First-principles data

[LDA] ZnBa2SeO6 (Fm-3m): volume = 12.1 Å³/atom
[PBEsol] Al3GaInAs5 (Imm2) (remark: doubtful): static dielectric constant = 13.4